According to PBEsol ΔSCF on r2SCAN+rVV10 geometries, a surface Al atom (bonded to 3 N, and to I of the adsorbate; level with the adsorbate-free surface's top heavy atom) beside reacted SiH2I2 (split into H2ISi (on Al and N) and I (on Al)) on clean (101̄0) surface of AlN (coverage 1.08 per nm²) (remark: its lab check passed, but had no case like this; other products may be lower) has an aluminum 2p3/2 core-electron binding energy shift (ΔCEBE) from the same level in the substrate of 1.12 eV.

According to ωB97X-D3(BJ), the transition state of the gas-phase abstraction Mo((CH3)3CN)2Cl2 + SiH3 → Mo((CH3)3CN)2Cl + SiH3Cl (doublet path) has a magnitude of the imaginary vibrational frequency of 126 cm^-1, an additional inter-reactant Mo–Si bond distance of 2.76 Å, a Mo-Si MBO (additional reactant–reactant bond) of 0.45, a sum of Hirshfeld atomic charges Σq over the fragment from reactant 1 of -0.06 e and a sum of atomic spin populations over the first reactant of 0.76.